Ti2TaNi2PdGe3 (Amm2, orthorhombic), +1.5% equibiaxial strain in (001) | WC (remark: doubtful: the average over energy may be far from the value at the Fermi level itself, and can even change the other way) | DOS within ~0.2 eV of EF: 0.543 states/eV per atom
CsRbPtCl6 (F-43m), at 8 GPa | PET-MAD-S 1.6 (machine-learned potential) | frequency of the lowest Γ-point optical mode (negative values denote imaginary frequencies): 84.59 cm⁻¹
Ta3VO10 (Amm2, orthorhombic), under +4.5% shear between [001] and [100] | DFT (PBEsol) | frequency of the lowest Γ-point optical mode (negative values denote imaginary frequencies): -91.45 cm⁻¹ | average high-frequency dielectric constant: 4.662 | directionally averaged long-wavelength refractive index: 2.159
WRuO4 (Cmmm), +1.2% biaxial strain in the (001) plane | DFT (PBE) | longest Ru bond length in the first coordination shell: 2.049 Å | out-of-plane strain ε⊥ for the (001) orientation: -1.161 %